An O atom (bonded to 3 Ga; to 2 Ga and 1 Zn without the defect; 3.40 Å from the defect) at an O vacancy holding one H (charge -1; as H on metal; the missing O was bonded to 2 Ga and 1 Zn; nearest metals Ga at 1.3 Å, Ga at 2.0 Å, Zn at 2.1 Å, Ga at 3.1 Å and Ga at 3.3 Å) in amorphous Ga-Zn-O with Ga:Zn = 2:1 was studied in LAK on r²SCAN geometries (remark: such values missed their lab check; a learned potential made the glass; metals trap two of the electrons, and in HSE06 such forms are almost never as stable as charge +1; the sign means little, as η is near 1), where its oxygen-17 quadrupolar coupling C_Q equals 3.94 MHz.
Ti<sub>Al</sub> in Al7 B1 N8 [#8] (atomically ordered alloy, substitution at the 4b Wyckoff site, 4 neighbouring N atoms, average site–N distance 1.90 Å) was studied in HSE06 hybrid DFT (remark: less sure for a partly filled d or f shell; the host's gap may be too narrow; this method missed its lab check), where its (+1/0) defect level above the top of the valence band equals 3.12 eV, its (+1/0) defect level below the bottom of the conduction band equals 1.93 eV, its (0/−1) defect level above the top of the valence band equals 4.38 eV and its (0/−1) defect level below the bottom of the conduction band equals 0.68 eV.
Within ωB97M-V//ωB97X-D3(BJ), gaseous VCl⁺ (cation of: vanadium monochloride) is found to have a spin multiplicity of the ground state of 4.
Within PBEsol + Boltzmann transport, Os2Al3-type Ru2Al3(110) under a thin melt-quenched Al2O3 layer (layer of 51 atoms per nm², mean of 2 samples, 155 Å² surface cell) (remark: the same calculation in r2SCAN missed its lab check on pure metals; a learned potential made the layer) is found to have a 1 − p, with p the Fuchs specularity parameter (0 for specular reflection) of 0.854, an excess resistivity × film thickness per surface, thick-film limit, mean over current directions of 42.29 μΩ cm nm, a resistivity size-effect coefficient per surface, Δρ × t, thick-film limit, transport along [1-10] of 29.40 μΩ cm nm and a resistivity size-effect coefficient per surface, Δρ × t, thick-film limit, transport along [001] of 55.19 μΩ cm nm.
Within DFT (PBEsol), the band of the rock of CH3 bonded to C (the lower in wavenumber of 2 such; 2 modes per cell) at the reacting site after the step O-H* + Hf(MeCp)2Me(OMe) → O-Hf(MeCp)2(OMe)* + CH4 on (101) surface of α-cristobalite SiO<sub>2</sub> with 4.9 Q³ silanols/nm² (cell covering 1.6 square nanometres) (remark: not checked against measurements; the product may have lower forms; rough, from few k-points) is found to have an IR band intensity per simulation cell (sum over both field directions parallel to the surface) of 1.8 km/mol.
Within PBE0-D3(BJ)//ωB97X-D3(BJ), gaseous SnCl2(OiPr) (name: dichloro(isopropoxo)tin) (remark: not checked against measurements) is found to have an ionization energy without geometry relaxation of 8.93 eV, a vertical EA of 2.83 eV, an AEA of 3.70 eV and a vertical detachment energy of the anion of 4.27 eV.
an isolated Be⁰–Nb⁰ atom pair (spin treatment: unrestricted, state: lowest found) was studied in scalar-relativistic r²SCAN, where its excess of α over β electrons at an interatomic distance of 1.4 Å equals 1.
Within harmonic transition-state theory on RPBE//rev-vdW-DF2, the reaction SiCl2N(CH3)2* → SiClN(CH3)2* + Cl* on Si-terminated ZrSi2(021) (axes c < a < b) (remark: the barrier may be too low, as DFT didn't follow the whole path) is found to have a log10 k<sub>fwd</sub> (s⁻¹) at 200 °C of 4.5, a log10 k<sub>fwd</sub> (s⁻¹) at 300 °C of 5.7, a log10 k<sub>fwd</sub> (s⁻¹) at 400 °C of 6.6 and a log10 of the backward rate constant in site⁻¹ s⁻¹ at 300 °C and unit coverages of 3.4.
A Zn atom (bonded to 4 O; 3.05 Å from the defect) at an O vacancy holding one H (charge -1; as H on metal; the missing O was bonded to 2 In and 2 Zn; nearest metals In at 1.3 Å, In at 1.7 Å, In at 2.8 Å, Zn at 3.8 Å and Ga at 3.8 Å) in non-crystalline In–Ga–Zn oxide with [In]:[Ga]:[Zn] = 3:1:2 was studied in r2SCAN meta-GGA (remark: not checked against measurements; a learned potential made the glass; metals trap two of the electrons, and in HSE06 such forms are almost never as stable as charge +1; without the cell's charged background, about 0.2 eV higher per unit of positive charge; with the core hole its sign may differ), where its initial-state chemical shift of the Zn 1s binding energy from its mean in the defect-free film equals -0.26 eV and its change in the atom's initial-state Zn 1s binding energy on introducing the defect equals -0.02 eV.
H_i in amorphous InGaZnO<sub>4</sub> with a low mass density of 5.24 g/cm³ (sample #3, 168 atoms) was studied in HISS (remark: a learned potential made the glass; the activation energy is too high, to judge by measurements), where its effective long-range hopping barrier with the deepest site as energy zero, charge +1 equals 1.37 eV.
SF<sub>6</sub> adsorbed on the clean Ti(0001) surface (non-dissociative adsorption, θ = 0.84 nm⁻²) was studied in r²SCAN+rVV10 (remark: the slab's magnetism is unchecked; the slab's magnetism is probably much exaggerated; at best metastable, as a reacted form is lower in r2SCAN+rVV10), where its surface deformation energy equals 0.00 eV, its E(adsorbate in adsorbed geometry) − E(relaxed free adsorbate) equals 0.00 eV, its E<sub>int</sub> between the deformed adsorbate and surface equals -0.21 eV and its nonlocal correlation contribution to the adsorption energy (dispersion) equals -0.18 eV.
Within DFT-LDA, polar o-Hf<sub>0.5</sub>Zr<sub>0.5</sub>O<sub>2</sub> with 25% of the cations replaced by Ti (zero stress, single Hf<sub>12</sub>Zr<sub>12</sub>Ti<sub>8</sub>O<sub>64</sub> SQS, homogeneous polarization switching via Pbcm, O ions crossing the cation planes) (remark: the same calculation in r2SCAN+rVV10 missed its lab check; real films switch at far lower fields) is found to have an intrinsic switching field from the maximum slope of the energy path, forward of 13.9 MV/cm and an intrinsic coercive field from the maximum slope of the switching path, backward of 13.7 MV/cm.
The reaction HfCl4 → HfCl3* + Cl* at a full inhibitor layer of butanethiol (bound by BuSH + OH* → C4H9S* + H2O; 3.3 per nm²) on amorphous HfO<sub>2</sub> with 6.7 OH per 100 Å² of surface (cell footprint 1.19 nm²) was studied in ωB97M-V//r²SCAN+rVV10 (remark: not checked against measurements; an unconfirmed saddle; one patch of a glass that a learned potential made), where its transition-state level, with the zero of energy at the separated reactants equals -1.12 eV, its activation barrier relative to the adsorbed state equals 0.59 eV and its inhibitor-induced shift in transition-state energy (inhibited minus uninhibited surface, each at its best site) equals 1.43 eV.
wurtzite Al0.75Sc0.25N with Zr on 12.5% of the cation sites and compensating vacancies on 4.17% of the cation sites (stress-free, one quasi-random Al28Sc12Zr6N48 cell, uniform polarization reversal through the layered hexagonal structure) was studied in DFT-LDA (remark: the same calculation in r2SCAN+rVV10 missed its lab check; real films switch at far lower fields), where its intrinsic switching field from the maximum slope of the energy path, forward equals 6.2 MV/cm and its intrinsic coercive field from the maximum slope of the switching path, backward equals 3.5 MV/cm.
Co<sub>i</sub> in diamond cubic silicon [#227] (charge +1, spin 1, about Td symmetry, nucleus: Si with 4 Si at 2.35 to 2.36 Å, 4.73 Å from the atom with the most spin, mean of 4 alike) was studied in r²SCAN on HSE06 geometries (remark: the isotropic part lacks core polarization), where its isotropic ²⁹Si hyperfine parameter A<sub>iso</sub> equals 0.69 MHz and its silicon-29 dipolar hyperfine coupling constant (A∥ − A<sub>iso</sub>)/2 equals -0.15 MHz.
An O atom (bonded to 1 In, 1 Ga and 1 Zn; to 2 In, 1 Ga and 1 Zn without the defect; 2.15 Å from the defect) at an O vacancy (charge +2; the missing O was bonded to 2 In, 1 Ga and 1 Zn; nearest metals Zn at 2.1 Å, In at 2.5 Å, In at 2.5 Å, Ga at 2.7 Å and In at 3.5 Å) in non-crystalline In–Ga–Zn oxide with [In]:[Ga]:[Zn] = 3:1:1 was studied in LAK on r²SCAN geometries (remark: such values missed their lab check; a learned potential made the glass; includes a lasting rearrangement of the glass), where its oxygen-17 quadrupolar coupling C_Q equals 4.56 MHz.